LDA run on monoclinic As₂Se₃ (P2₁/c, No. 14) finished: harmonic average of the effective mass of holes over crystal directions = 0.446 m₀